First-principles data

a free-standing (011) film of 8 cation layers cut from polar orthorhombic (Pca21) Hf0.5Zr0.5O2, polar axis c, Hf and Zr in alternate planes, with 3 HF taken up on each face per 37 Å² cell / r2SCAN+rVV10 (remark: not checked against measurements) / percent change in the distance between cation planes 7 and 8 with respect to the bulk (counting from the positively polarized surface) -1.8 %
slab model of the orthorhombic Pca21 ZrO$_2$ (001) surface (free-standing, 12 cation layers), P ∥ c, F⁻(ads) on the P+ face and substitutional F_O on the P− face, 1 of each per 27 Å² cell / r2SCAN+rVV10 (remark: not checked against measurements) / percent change in the distance between cation planes 7 and 8 with respect to the bulk (counting from the positively polarized surface) -0.1 % / percent change in the distance between cation planes 8 and 9 with respect to the bulk (counting from the positively polarized surface) 0.0 % / percent change in the distance between cation planes 9 and 10 with respect to the bulk (counting from the positively polarized surface) -0.2 % / percent change in the distance between cation planes 10 and 11 with respect to the bulk (counting from the positively polarized surface) 0.6 % / percent change in the distance between cation planes 11 and 12 with respect to the bulk (counting from the positively polarized surface) -1.0 %